Computed values

r2SCAN+D3(BJ) run on ordered GeS1.75Te0.25 [No. 6] finished: E_form = -0.28 eV atom⁻¹
PBEsol run on ordered Y2Se0.5S2.5 [No. 8] finished: E_form = -2.10 eV atom⁻¹
WC run on TaNb2P3 [No. 109] (remark: doubtful: it includes the strain energy of another functional's geometry) finished: E_form = -1.06 eV atom⁻¹
HSE06 run on IrSi2 [No. 58] finished: E_form = -0.50 eV atom⁻¹
r²SCAN run on CoCuSn8 [No. 21] finished: E_form = 0.11 eV atom⁻¹
BLYP run on LaYCu2S4 [P-3m1] finished: E_form = -1.49 eV atom⁻¹
PBEsol run on WRh3 [No. 194] finished: E_form = -0.30 eV atom⁻¹
HSE06 run on BaPdO3 [No. 186] finished: E_form = -1.46 eV atom⁻¹
r²SCAN run on Cr3VCN [No. 44] finished: E_form = -0.18 eV atom⁻¹
PET-OMAD-S (machine-learned potential) run on CuAl7 [No. 2] finished: E_form = 0.00 eV atom⁻¹
LDA run on HfTiIr2Ag2Ga2 [No. 115] (remark: doubtful: it includes the strain energy of another functional's geometry) finished: E_form = -0.40 eV atom⁻¹
r²SCAN run on MgCd2Zn3O6 [No. 156] finished: E_form = -1.63 eV atom⁻¹
TM run on RbCsAg4P2 [No. 119] finished: E_form = -0.01 eV atom⁻¹
PBEsol run on LiTlRuH6 [No. 149] finished: E_form = -0.03 eV atom⁻¹
HSE06 run on Ag3PO4 [I-42m] finished: E_form = -1.15 eV atom⁻¹; vs experiment: Ag3PO4 (P-43n): formation enthalpy -1005 kJ/mol (298 K)
PBEsol run on BaSrCu [No. 107] finished: E_form = 0.05 eV atom⁻¹
r²SCAN run on Cr6O [No. 162] finished: E_form = 0.15 eV atom⁻¹
PBEsol run on Au3Zn [No. 139] finished: E_form = -0.13 eV atom⁻¹
r2SCAN+D4 run on AgHI2 [I4/mcm] finished: E_form = -0.16 eV atom⁻¹
r²SCAN run on Mg3Pd4In2 [No. 164] finished: E_form = -0.64 eV atom⁻¹
r2SCAN+D3(BJ)-ATM run on La2Hf2O7 (LHO) [No. 12] finished: E_form = -3.69 eV atom⁻¹
r²SCAN run on MgZn5Se6 [No. 156] finished: E_form = -0.94 eV atom⁻¹
OFR2 run on FeC2N2Se2 [C2/m] (remark: not the ground state; doubtful: it includes the strain energy of another functional's geometry) finished: E_form = 0.29 eV atom⁻¹
optPBE-vdW run on Ba3Hf3Sb5P [No. 8] finished: E_form = -0.83 eV atom⁻¹